Calculated properties

| crystal | system | functional | remark | core-level In 3d5/2 binding energy (from the vacuum level of the adsorbate-free surface, calibrated to one measured line) [eV] |
|---|---|---|---|---|
| clean InP(110) | surface In atom (bonded to 3 P, and to O of the adsorbate; 0.5 Å below the adsorbate-free surface's top heavy atom) beside intact adsorbed RuO4, θ = 0.68 nm⁻² | r2SCAN ΔSCF on r2SCAN+rVV10 geometries | its lab check passed, but had no case like this; partly dissociated, with a bond stretched by over 18%; its calibration, in a metal, may not carry over; at best metastable, as a reacted form is lower | 449.42 |